DFT results

| Compound | Symmetry | System | Method | Remark | Result |
|---|---|---|---|---|---|
| cubic Si | Fd-3m, #227 | Cr on Si's site at the Lomer edge dislocation, Burgers vector 1/2⟨110⟩, line along ⟨110⟩, glide plane (001), core structure: 5/7 ring, one defect per 15.4 Å of line | DFT (r2SCAN) | this method missed its lab check; may be much too strong, as the cell's other dislocations add to the shear; the crystal between the cell's cores is strongly sheared | binding energy to the dislocation (positive if they attract, Fermi level 0.21 eV above the valence band) 0.80 eV; binding energy to the dislocation (positive if they attract, Fermi level 0.54 eV above the valence band) 1.13 eV |
| hexagonal GaN | P63mc, #186 | Cu on Ga's site at the perfect basal screw dislocation, Burgers vector 1/3⟨11-20⟩, line along ⟨11-20⟩, core structure: shuffle set, in the middle of a six-membered ring, one defect per 12.7 Å of line | HSE06 on r2SCAN geometries | the same calculation in r2SCAN missed its lab check in Si | binding energy to the dislocation (positive if they attract, charge -1) 1.20 eV; binding energy to the dislocation (positive if they attract, charge 0) 1.18 eV |
| cubic AlP | F-43m, #216 | Cd on Al's site at the Al core of the 30° Shockley partial, Burgers vector 1/6⟨112⟩, line along ⟨110⟩, glide plane (111), core structure: glide set, with its core atoms paired along the line, one defect per 15.5 Å of line | HSE06 on r2SCAN geometries | the same calculation in r2SCAN missed its lab check in Si; includes the potential of a charged line, which depends on the cell | binding energy to the dislocation (positive if they attract, Fermi level 1.21 eV above the valence band) 1.34 eV; binding energy to the dislocation (positive if they attract, Fermi level 2.28 eV above the valence band) 0.17 eV |
| cubic GaP | F-43m, #216 | Si on Ga's site at the Ga core of the Lomer edge dislocation, Burgers vector 1/2⟨110⟩, line along ⟨110⟩, glide plane (001), core structure: 5/7 ring, one defect per 15.4 Å of line | dielectric-dependent r2SCAN hybrid on r2SCAN geometries | the same calculation in r2SCAN missed its lab check in Si; includes the potential of a charged line, which depends on the cell; the crystal between the cell's cores is strongly sheared | binding energy to the dislocation (positive if they attract, charge +1) 1.17 eV |
| GaAs | F-43m | interstitial Be at the As core of the 90° Shockley partial, Burgers vector 1/6⟨112⟩, line along ⟨110⟩, glide plane (111), core structure: glide set, with the double-period reconstruction, one defect per 16.0 Å of line | HSE06 on r2SCAN geometries | the same calculation in r2SCAN missed its lab check in Si; includes the potential of a charged line, which depends on the cell | binding energy to the dislocation (positive if they attract, Fermi level 0.25 eV above the valence band) 0.63 eV; binding energy to the dislocation (positive if they attract, Fermi level 1.11 eV above the valence band) 2.93 eV |
| cubic AlSb | F-43m, #216 | Sb on Al's site at the Al core of the 30° Shockley partial, Burgers vector 1/6⟨112⟩, line along ⟨110⟩, glide plane (111), core structure: glide set, with its core atoms paired along the line, one defect per 17.5 Å of line | DFT (r2SCAN) | this method missed its lab check in Si; includes the potential of a charged line, which depends on the cell | binding energy to the dislocation (positive if they attract, Fermi level 0.14 eV above the valence band) 1.45 eV; binding energy to the dislocation (positive if they attract, Fermi level 1 eV above the valence band) 0.83 eV |
| cubic Ge | Fd-3m, #227 | interstitial He at the perfect screw dislocation, Burgers vector 1/2⟨110⟩, line along ⟨110⟩, core structure: glide set, reconstructed with a double period, one defect per 16.1 Å of line | DFT (r2SCAN) | this method missed its lab check in Si; the clean core has a lower form, which was corrected for | binding energy to the dislocation (positive if they attract, Fermi level 0.05 eV above the valence band) 0.52 eV; binding energy to the dislocation (positive if they attract, Fermi level 0.15 eV above the valence band) 0.52 eV |
| cubic InP | F-43m, #216 | Ti on In's site at the In core of the 90° Shockley partial, Burgers vector 1/6⟨112⟩, line along ⟨110⟩, glide plane (111), core structure: glide set, with the double-period reconstruction, one defect per 16.7 Å of line | dielectric-dependent r2SCAN hybrid on r2SCAN geometries | the same calculation in r2SCAN missed its lab check in Si; includes the potential of a charged line, which depends on the cell | binding energy to the dislocation (positive if they attract, Fermi level 64% of the way up the gap, charge +1 at the core and 0 in the bulk) 0.39 eV |
| cubic GaSb | F-43m, #216 | Be on Ga's site at the Sb core of the 90° Shockley partial, Burgers vector 1/6⟨112⟩, line along ⟨110⟩, glide plane (111), core structure: glide set, with the double-period reconstruction, one defect per 17.3 Å of line | DFT (r2SCAN) | this method missed its lab check in Si; includes the potential of a charged line, which depends on the cell | binding energy to the dislocation (positive if they attract, Fermi level 0.07 eV above the valence band) 0.31 eV; binding energy to the dislocation (positive if they attract, Fermi level 0.35 eV above the valence band) 0.31 eV |
| hexagonal SiC | P63mc, #186 | interstitial Li at the Si core of the basal 90° Shockley partial, 4H polytype, Burgers vector 1/3⟨1-100⟩, line along ⟨11-20⟩, glide plane (0001), core structure: glide set, with the double-period reconstruction, one defect per 12.3 Å of line | dielectric-dependent r2SCAN hybrid on r2SCAN geometries | the same calculation in r2SCAN missed its lab check in Si | binding energy to the dislocation (positive if they attract, charge +1) 0.53 eV |
| ZnS | F-43m | N on S's site at the perfect screw dislocation, Burgers vector 1/2⟨110⟩, line along ⟨110⟩, core structure: shuffle set, in the middle of a six-membered ring, one defect per 15.2 Å of line | DFT (r2SCAN) | this method missed its lab check in Si | binding energy to the dislocation (positive if they attract, charge -1) 0.25 eV; binding energy to the dislocation (positive if they attract, charge 0) 0.33 eV |
| cubic C | Fd-3m, #227 | interstitial Na at the 30° Shockley partial, Burgers vector 1/6⟨112⟩, line along ⟨110⟩, glide plane (111), core structure: glide set, with its core atoms paired along the line, one defect per 10.1 Å of line | HSE06 on r2SCAN geometries | the same calculation in r2SCAN missed its lab check in Si | binding energy to the dislocation (positive if they attract, Fermi level 0.07 eV above the valence band) 9.17 eV; binding energy to the dislocation (positive if they attract, Fermi level 5.13 eV above the valence band) 9.82 eV |